Calculated properties

Q: What does a learned potential, on a structure that the potential relaxed and DFT didn't give for TaAl (space group #166)?
A: The V_MLIP (MLIP-relaxed geometry, not DFT-relaxed) is 16.16 A^3/atom, the E_f (MLIP energy and geometry, not DFT-relaxed) is -0.263 eV per atom and the ML-potential decomposition energy (negative if stable, structure relaxed by the potential and not by DFT) is 38 meV/atom.
In experiments on TaAl (phase not stated), the formation enthalpy is -19.2 kcal/mol, or -0.416 eV/atom (298 K).